Si(111), with one H on each top Si atom, then modified (H replaced by Br: 7.8 per nm²), recoil ejection of SiBr from the surface, kick along the outward normal to the group SiBr as a whole, which has 3 Si-Si bonds to the surface and whose Si lies 2.23 Å below the highest atom, 1.15 nm² cell at 0 K, one trajectory after a recoil of 16.16 eV by r2SCAN molecular dynamics → magnetic moment summed over the atomic spheres of the SiBr at 9.69 fs 0.00 μB, magnetic moment summed over the atomic spheres of the SiBr at 19.92 fs 0.00 μB, magnetic moment summed over the atomic spheres of the SiBr at 30.5 fs 0.00 μB, magnetic moment summed over the atomic spheres of the SiBr at 41.6 fs 0.25 μB, magnetic moment summed over the atomic spheres of the SiBr at 55.24 fs 0.12 μB, magnetic moment summed over the atomic spheres of the SiBr at 67.69 fs 0.11 μB